Calculations on a regular Ge-Ge bond near the nitrided GeO$_2$/Ge(001) interface (interface 2, depth 0.1 Å into a-GeO$_2$, CN(Ge) = 3, CN(O) = 1) with r²SCAN (remark: one site in one model; not converged with the cell's size; the same calculation in HSE06 missed its lab check) yield an effective correlation energy U (negative for negative-U behavior), charge state -1 of -1.27 eV. With HISS, we obtain for hafnium on the silicon site near the HfO$_2$/silicon(001) interface (1.3 Å into the Si from interface 2, the lower (001) face of Si against HfO2, at a site bonded to 4 Si) (remark: one site in one model; includes a wider rearrangement of the stack; not converged with the cell's size; its depth differs with its charge) an effective correlation energy U (negative for negative-U behavior), charge state +1 of -1.19 eV. With r²SCAN, we obtain for substitutional N on the O site near the interface of Al$_2$O$_3$ on Al$_{0.25}$Ga$_{0.75}$N(0001) (interface 2, Al$_{0.25}$Ga$_{0.75}$N (000$\bar{1}$) (N face)/amorphous Al$_2$O$_3$, d = 2.9 Å into the Al$_2$O$_3$, site bonded to 3 Al atoms) (remark: one site in one model; includes a wider rearrangement of the stack; not converged with the cell's size; its depth differs with its charge; the same calculation in HSE06 missed its lab check) an effective correlation energy U (negative for negative-U behavior), charge state +2 of 1.20 eV. With TASK, we obtain for Ga substituting for Si near the a-SiO$_2$/a-InGaZnO$_4$ interface (at a depth of 0.1 Å in amorphous SiO$_2$ from interface 1, 4-fold coordinated by O) (remark: one site in one model; involves a charge at which the stack's own anions bond to each other; not converged with the cell's size; the same calculation in HSE06 missed its lab check) an effective correlation energy U (negative for negative-U behavior), charge state 0 of 1.04 eV. With HISS, we obtain for substitutional N on the O site near the interface of SiO$_2$ on the polar faces of GaN (interface 2, GaN (000$\bar{1}$) (N face)/amorphous SiO$_2$, d = 6.0 Å into the SiO$_2$, site bonded to 2 Si atoms) (remark: one site in one model; the same calculation in HSE06 missed its lab check) an effective correlation energy U (negative for negative-U behavior), charge state 0 of 2.55 eV. Calculations on O-vacancy defect near the interface between Al$_2$O$_3$ and In$_{0.5}$Ga$_{0.5}$As(110) (4.2 Å into the amorphous Al2O3 from interface 2, the lower (110) face of In0.5Ga0.5As against Al2O3, at a site bonded to 3 Al) with HSE (remark: one site in one model; includes a wider rearrangement of the stack; a lower structure may be missing; this method missed its lab check) yield an effective correlation energy U (negative for negative-U behavior), charge state +1 of -0.46 eV. With r²SCAN, we obtain for Ga vacancy near the pseudomorphic Al$_{0.25}$Ga$_{0.75}$N/GaN(0001) interface (Ga-polar (0001) GaN/Al$_{0.25}$Ga$_{0.75}$N interface 1, 4.2 Å into the Al$_{0.25}$Ga$_{0.75}$N, site with 4 N bonds) (remark: one site in one model; the same calculation in HSE06 missed its lab check) an effective correlation energy U (negative for negative-U behavior), charge state -1 of 0.37 eV and an effective correlation energy U (negative for negative-U behavior), charge state -2 of 0.38 eV. With r²SCAN, we obtain for an O vacancy near the monoclinic-HfO$_2$(001)/amorphous-SiO$_2$ interface (m-HfO$_2$, 1.5 Å from interface 1, 3×Hf coordination) (remark: one site in one model; a lower state of another sort isn't counted; the same calculation in HSE06 missed its lab check) an effective correlation energy U (negative for negative-U behavior), charge state +1 of 0.67 eV. With HISS, we obtain for C interstitial near the polar-face interfaces of SiO$_2$ on 4H-SiC, model 3 (a-SiO$_2$/4H-SiC(000$\bar{1}$) (C face), interface 2, 0.6 Å into the a-SiO$_2$, q = +2: 1 C + 1 O neighbours, q = -2: 1 C + 1 H + 1 O + 1 Si neighbours) (remark: one site in one model; includes a wider rearrangement of the stack; a charge may be bound only by the small cell; the same calculation in HSE06 missed its lab check) an effective correlation energy U (negative for negative-U behavior), charge state 0 of 3.71 eV. With TASK, we obtain for Te on Si's site near the interface of pseudomorphic Si0.75Ge0.25 on Si(001) (2.0 Å on the Si side of interface 1, site bonded to 4 Si atoms) (remark: one site in one model; the same calculation in HSE06 missed its lab check) an effective correlation energy U (negative for negative-U behavior), charge state +1 of 0.30 eV. Calculations on interstitial H near the SiO$_2$/Ge(001) interface (site in a-SiO$_2$ at 1.0 Å from interface no. 2, bound to 1 O in the +1 state and to 1 Ge in the -1 state) with HISS (remark: one site in one model; its rebonding leaves an atom further out short of a bond; the H stays a proton, with its electrons on the stack's own atoms; its depth differs with its charge; the same calculation in HSE06 missed its lab check) yield an effective correlation energy U (negative for negative-U behavior), charge state 0 of -0.57 eV. Calculations on W on Si's site near the interface of SiO2 on Si(001) (model 3) (at a depth of 1.4 Å in amorphous SiO$_2$ from interface 2, 4-fold coordinated by O) with HSE (remark: one site in one model; a lower electronic state wasn't relaxed; not converged with the cell's size; this method missed its lab check) yield an effective correlation energy U (negative for negative-U behavior), charge state +1 of 1.00 eV. With TASK, we obtain for an O vacancy near the interface of amorphous ZrO2 on amorphous Al2O3 (5.2 Å into the amorphous Al2O3 from interface 1, at a site bonded to 3 Al) (remark: one site in one model; a nearby site is lower; a lower state of another sort isn't counted; a lower structure may be missing; the same calculation in HSE06 missed its lab check) an effective correlation energy U (negative for negative-U behavior), charge state +1 of -0.05 eV. With TASK, we obtain for an interstitial H atom near the interface of Al$_{0.5}$Ga$_{0.5}$N strained in-plane to GaN(0001) (distance 6.3 Å into the Al$_{0.5}$Ga$_{0.5}$N from interface 1, Ga-face GaN(0001) against Al$_{0.5}$Ga$_{0.5}$N, bonding: 1 Ga + 1 N at q = +1, 1 Al + 2 Ga at q = -1) (remark: one site in one model; the H stays a proton, with its electrons on the stack's own atoms; its depth differs with its charge; the same calculation in HSE06 missed its lab check) an effective correlation energy U (negative for negative-U behavior), charge state 0 of -2.23 eV. With HISS, we obtain for interstitial hydrogen near the SiO$_2$-on-Si$_{0.5}$Ge$_{0.5}$(001) interface, Si$_{0.5}$Ge$_{0.5}$ strained to Si (4.0 Å from interface 2 inside Si$_{0.5}$Ge$_{0.5}$, charge-dependent bonding: 2 Si at +1, 1 Si at -1) (remark: one site in one model; its depth differs with its charge; the same calculation in HSE06 missed its lab check) an effective correlation energy U (negative for negative-U behavior), charge state 0 of -0.40 eV.